Simulation summary

1. wurtzite GaN, antisite N on the Ga sublattice, charge +3, spin 1/2, about Cs symmetry, nucleus: N with 3 N at 1.30 to 1.39 Å, part of the defect, 2.92 Å from the atom with the most spin: r²SCAN on HSE06 geometries CQ(¹⁴N) -0.96 MHz, Voronoi spin population of the atom 0.012 electrons
2. ZnCl₂ (bulk) in Pna21, etch reaction ZnCl2(s) + CH4(g) → ZnCl(CH3)(g) + HCl(g): RPBE//r²SCAN+rVV10 (remark: only r2SCAN+rVV10 has a lab check's verdict) energy of the overall reaction per atom removed 1.71 eV
3. low-density a-InGaZnO₄ (ρ = 5.53 g/cm³), Ga atom (bonded to 5 O; 3.69 Å from the defect) at an O vacancy (charge +2; the missing O was bonded to 2 In and 1 Ga; nearest metals In at 2.1 Å, In at 2.5 Å, Ga at 2.6 Å, Ga at 3.2 Å and Zn at 3.6 Å): LAK on r²SCAN geometries (remark: such values missed their lab check; a learned potential made the glass; includes a lasting rearrangement of the glass) gallium-71 quadrupolar coupling C_Q 11.0 MHz
4. amorphous In-Ga-Zn oxide (In:Ga:Zn = 1:1:4), O atom (bonded to 1 In and 3 Zn; 3.70 Å from the defect) at an O vacancy (charge +2; the missing O was bonded to 1 In and 3 Zn; nearest metals In at 1.6 Å, Zn at 2.5 Å, Zn at 2.5 Å, Zn at 2.7 Å and Ga at 3.0 Å): LAK on r²SCAN geometries (remark: such values missed their lab check; a learned potential made the glass; the sign means little, as η is near 1) ¹⁷O C_Q 1.26 MHz
5. diamond cubic Si, O at a substitutional site, lowest-energy configuration for each charge state: HSE06 minimum principal component of the elastic dipole tensor for q = 0 (positive = expansive) -16.9 eV, second-largest principal component of the elastic dipole tensor for charge state 0 (positive if the defect expands the lattice) -15.3 eV, maximum eigenvalue of the elastic dipole tensor Pij for q = 0 (positive = expansive) 3.3 eV
6. the gas-phase reaction ZnH(NMe2) → ZnH + NMe2: CCSD(T)//PBE0-D3(BJ) (remark: not checked against measurements) BDE at 298 K 312.4 kJ mol⁻¹
7. α-quartz SiO₂, substitutional Mg impurity at the Si site complexed with a H interstitial, overall spin moment 1 μB when the defect charge is +2, 0 μB when it is +1: HSE06 (remark: it has rearranged away from the named sites; the same atoms are lower as another defect; from an extrapolated curve; such barriers missed their lab check, and real ones can be far lower) Marcus hole-capture barrier, q = +1 0.18 eV
8. perovskite SrHfO₃ supercell of 8 formula units with 2 Hf replaced by Nb and 1 Sr removed, most favorable arrangement found, cell and ions relaxed, space group P1, pseudo-cubic axes with a ≤ b ≤ c, monodomain fixed-strain response at 0 K: GGA-PBEsol (remark: the same calculation in r2SCAN+rVV10 missed its lab check; the cell is polar, so this may be a frozen ferroelectric's response) minimum principal static relative permittivity 38.8, median eigenvalue of the static permittivity tensor εs 45.8, largest eigenvalue of the static dielectric tensor 51.9
9. V_O near the SiO₂/GaN interface on the polar faces of GaN, 6.1 Å into the amorphous SiO2 from interface 1, the Ga face, (0001), of GaN against SiO2, total charge 0, reaction: Si-Si + H2O → Si-OH + H-Si: RPBE (remark: one path at one site in one model; may include a change elsewhere in the stack; not checked against measurements) energy barrier from the initial state to the transition state 1.01 eV, Ea,rev 3.49 eV, energy change of the reaction (products minus reactants) -2.48 eV
10. O adsorbed on Si-terminated NbSi₂(10-12), 1.0 O atoms per nm², energetically preferred site: RPBE on rescaled rev-vdW-DF2 geometries (remark: the same calculation in rev-vdW-DF2 missed its lab check on pure metals) energy of adsorption per O atom from H₂O gas with release of H₂ gas (negative for an exothermic process) -1.08 eV
11. the reaction CHCO* → CHC* + O* on Rh(111) precovered with 6.0 CH3C per nm², 1.01 nm² cell: RPBE//rev-vdW-DF2 transition-state energy relative to the adsorbed reactant 2.64 eV, ETS − E(separately adsorbed products) 1.50 eV, transition-state destabilization relative to the clean surface, both energies referenced to the gas (positive = less stable) 0.90 eV
12. non-crystalline In–Ga–Zn oxide with [In]:[Ga]:[Zn] = 1:1:2, O atom (bonded to 2 In, 1 Ga and 1 Zn; 3.59 Å from the defect) at interstitial H (charge -1; as H on metal; nearest metals Zn at 1.7 Å, In at 1.9 Å, Ga at 2.9 Å, Zn at 3.4 Å and Zn at 3.5 Å): HSE06 on r²SCAN geometries (remark: such values missed their lab check; a learned potential made the glass; usually not the lowest form at this charge) ¹⁷O C_Q -4.40 MHz
13. perovskite CaTiO₃ supercell of 8 formula units with 2 Ti replaced by Sc and 1 O removed, most favorable arrangement found, cell and ions relaxed, space group P1, pseudo-cubic axes with a ≤ b ≤ c, monodomain fixed-strain response at 0 K: LDA (remark: the same calculation in r2SCAN+rVV10 missed its lab check; the cell is polar, so this may be a frozen ferroelectric's response; r2SCAN+rVV10 overestimates undoped CaTiO3's permittivity) mean static relative permittivity 55.3, static dielectric constant along a 79.0, static dielectric tensor component εbb 53.4, static dielectric constant along c 33.6
14. amorphous In-Zn oxide (In:Zn = 5:1), O atom (bonded to 3 In and 1 Zn; 3.74 Å from the defect) at interstitial H (charge -1; as a hydroxyl; nearest metals Zn at 2.1 Å, In at 2.5 Å, In at 2.5 Å, In at 2.6 Å and In at 3.2 Å): HSE06 on r²SCAN geometries (remark: such values missed their lab check; a learned potential made the glass; it may ionize in a larger cell; metals trap two of the electrons, and in HSE06 such forms are almost never as stable as charge +1) ¹⁷O C_Q -3.26 MHz
15. an O vacancy holding two H in amorphous In-Zn oxide (In:Zn = 1:2): HISS (remark: a learned potential made the glass; not checked against measurements) spread (1σ) over sites in the reaction energy per H of H₂ gas filling the vacancy, with charge 0 empty and 0 filled and the Fermi energy at the CBM 0.10 eV, spread (1σ) over sites in the reaction energy per H of H₂ gas filling the vacancy, with charge +2 empty and 0 filled and the Fermi energy at the CBM 0.62 eV
16. post-reaction complex of the gas-phase protolysis ZrF₄ + HI → ZrF₃I + HF, spin multiplicity 1: ωB97X-D3(BJ) hydrogen–fluorine distance for the bond that the reaction forms 0.95 Å, Mayer bond order of the new H–F bond made by the reaction 0.88
17. tetragonal Al₃Ta(211) in #139, outer planes as cut: Ta/Al/Al/Al at depths of 0.0/0.4/0.8/1.3 Å, axes: 3.8 × 3.8 × 8.6 Å: r²SCAN+rVV10//rev-vdW-DF2 (remark: not checked against measurements) E_surf (at mid-range chemical potentials) 3.00 J/m²
18. gas-phase dissociative ionization e⁻ + SiMe(OMe) → Si(OMe) + CH3⁺ + 2 e⁻: CCSD(T)//ωB97X-D3(BJ) (remark: not checked against measurements) thermochemical onset at 0 K 12.95 eV
19. model native oxide of Cu: Cu₂O(100), bridging OH coverage 5.6 per nm², reaction O-H* + Ru(PhEt)(Et-chd) → O-Ru(PhEt)(Et-chd·H)* (Ru(PhEt)(Et-chd) = (1-ethyl-1,4-cyclohexadiene)(ethylbenzene)ruthenium), lateral cell area 1.43 nm², under 10 Pa of gas: transition-state theory on optB88-vdW//r²SCAN+rVV10 (remark: r2SCAN+rVV10 missed its lab check on sticking probabilities; a lower path may exist; crowded by its periodic images) Arrhenius Ea of the reaction from the adsorbed state at 250 °C 1.55 eV, log10 of the surface reaction rate constant relative to the adsorbed state, k in s⁻¹, T = 250 °C -2.3, log10 of the one-way (forward) rate per site in s⁻¹ at 250 °C, with no reverse reaction -6.0
20. β-Si₃N₄ (0001) with surface densities of 6.0 nm⁻² for NH₂ and 6.0 nm⁻² for NH, C atom (in C4H8O; bonded to 2 H and 2 C; one of 2 alike) of reacted butanal (turned into C4H10NO (with NH2 from the slab, on Si)), adsorbed at an areal density of 0.67/nm²: HSE06 ΔSCF on r²SCAN+rVV10 geometries (remark: its lab check passed, but had no case like this; other products may be lower) C 1s core-electron binding energy (CEBE) from the adsorbate-free substrate's vacuum level on a scale anchored to one measured line 289.31 eV
21. baddeleyite-type HfO₂, substitutional Mg impurity at the Hf site complexed with a H interstitial, charge 0, spin 1/2, about C1 symmetry, nucleus: Hf with 7 O at 2.04 to 2.27 Å, 2.1 Å from the atom with the most spin: HSE06 (remark: this charge is never the stable one; the isotropic part lacks core polarization) ¹⁷⁷Hf principal hyperfine coupling constant (smallest in magnitude) -16.9 MHz, hafnium-177 hyperfine interaction tensor eigenvalue with the middle absolute value -17.9 MHz, ¹⁷⁷Hf HFC principal value Aii (greatest in magnitude) -19.3 MHz
22. AlN in P63mc, recoiling N atom, wurtzite structure, bonded to 4 Al, 192-atom cell at 0 K, kicked about 3° off [000-1], 3° from pointing at a bonded neighbour, on a line that passes 0.1 Å from the Al atom 1.9 Å ahead, one trajectory after a recoil of 117 eV: HSE06 on r²SCAN geometries (remark: not checked against measurements) highest potential energy of any trajectory frame, referenced to the ideal crystal 78.35 eV
23. SiO₂ on (001) silicon, Si dangling bond (backed by three Si, a model of the Pb1 centre) with added NH2 near the interface, z = 0.7 Å into Si, with z = 0 at interface 2: HSE06 (remark: one site in one model; the site was built around H, so may be tight; a lower structure may be missing; not checked against measurements) binding energy of NH₂ at the defect relative to a free NH₂ radical (positive if bound), same charge 0 before and after 3.69 eV, binding energy (positive if bound) relative to a free NH2 radical (Fermi level at the VBM of Si) 3.69 eV, binding energy (positive if bound) relative to a free NH2 radical (Fermi level at mid-gap of Si) 3.69 eV, binding energy (positive if bound) relative to a free NH2 radical (Fermi level at the CBM of Si) 3.51 eV
24. shorted capacitor of polar (Pca21) Hf0.5Zr0.5O2 (001) on W(110) and under Mo(110), 8 cation planes thick, ordered alloy, bcc W and bcc Mo strained to fit the film, abrupt single-domain model, polarization counted from cubic fluorite, polarized away from the top interface: PBEsol with a finer k-mesh on r²SCAN+rVV10 geometries (remark: the same calculation in HSE06 missed its lab check; sensitive to the k-mesh) Schottky barrier for electrons ΦBn (P away from the contact) 1.44 eV, electron Schottky barrier height with polarization pointing toward the interface 1.62 eV, EF − EV at the interface that the polarisation points away from 2.60 eV, hole SBH at the interface on the head side of the polarization vector 2.43 eV
25. cubic Ir in #225, isolated 0.77 nm thick (100) slab, 4-monolayer film, J ∥ [011], 300 K: PBEsol on rescaled r²SCAN geometries (remark: not checked against measurements) ballistic conductance per unit width at E − EF = -0.2 eV 20.3 G₀/nm, ballistic conductance per unit width at E − EF = -0.1 eV 22.5 G₀/nm, ballistic conductance per unit width at E − EF = +0.1 eV 20.7 G₀/nm, ballistic conductance per unit width at E − EF = +0.2 eV 17.7 G₀/nm
26. Ca and Si co-doped wurtzite GaN (16.7% and 16.7% of cation sites, respectively), (0001)-oriented film at +2% biaxial strain, single Ga₃₂Ca₈Si₈N₄₈ special quasirandom structure, monodomain: r²SCAN+rVV10 piezoelectric tensor component e33 at fixed internal coordinates -0.66 C/m2, internal-strain contribution to the piezoelectric constant e33 1.76 C/m2, clamped-ion elastic constant C33 390 GPa
27. reaction Ru(tmm)(CO)3(g) + 20/3 [Al(CH3)2Cl]2(g) + 4/3 H2(g) → RuAl2(s) + 14/3 AlH(CH3)2(g) + 20/3 Al(CH3)Cl2(g) + 2 C2H2(g) + 3 CO(g) + 32/3 CH3(g), tmm: trimethylenemethane: rev-vdW-DF2 (remark: this method missed its lab check, putting depositions too far uphill) electronic contribution to the reaction energy 35.93 eV, ΔG at 200 °C with each gas at 1 bar 20.12 eV, ΔG at 300 °C with each gas at 1 bar 17.26 eV, ΔG at 400 °C with each gas at 1 bar 14.43 eV
28. dissociation of adsorbed CH₃NC(CH₃)NCH into adsorbed CH₃NC(CH₃)NC and H on the Co/Si-terminated CoSi(100) surface: rev-vdW-DF2 (remark: this method missed its lab check; the saddle has no imaginary mode on a rigid slab; a much lower path may exist) transition-state energy relative to the adsorbed reactant 1.07 eV
29. gas-phase reaction AlEt2Cl + H2O → AlEtCl(OH) + C2H6: CCSD(T)//PBE0-D3(BJ) (remark: not checked against measurements) 298 K reaction enthalpy -148.1 kJ mol⁻¹
30. Ge-doped antipolar orthorhombic Pbca ZrO₂ with 6.25% of the cation sites occupied by Ge, in-plane lattice fixed to the polar phase's (001) plane at -1% biaxial strain, most stable orientation of this phase, one Zr₃₀Ge₂O₆₄ special quasirandom structure: r²SCAN+rVV10 (remark: not checked against measurements) minimum pseudocubic lattice parameter 4.992 Å, pseudocubic lattice parameter bpc, with apc ≤ bpc ≤ cpc 5.075 Å, max(apc, bpc, cpc) 5.243 Å
31. Cu_4 on Mo(110)-(2×1)-O (0.5 ML, threefold hollow sites), prior to any reaction with the substrate: r²SCAN+rVV10 (remark: this method missed its lab check; a larger cell may hold a lower, longer shape) energy of the heaped or upright form less the flat-lying form 0.62 eV
32. fluorinated wz-ZnO(10-10), 11.9 F nm⁻², ligand transfer F* + SiCl2(CH3)2 → Cl* + SiFCl(CH3)2, which hands Cl to a top Zn atom (originally bonded to 4 F and 1 O), 1.34 nm² supercell: transition-state theory on HSE06-D3(BJ)//r²SCAN+rVV10 (remark: r2SCAN+rVV10 missed its lab check on barriers; a higher saddle may lie on the way; the surface is metastable, as it has a lower form) log10 of the reaction rate per free site (s⁻¹) from the gas at 1 Torr and 150 °C -0.2, log10 of the reaction rate per free site (s⁻¹) from the gas at 1 Torr and 250 °C -0.1, log10 of the reaction rate per free site (s⁻¹) from the gas at 1 Torr and 350 °C 0.0, lg(k/s⁻¹) at 150 °C, reactant already adsorbed 4.4, lg(k/s⁻¹) at 250 °C, reactant already adsorbed 5.8, lg(k/s⁻¹) at 350 °C, reactant already adsorbed 6.8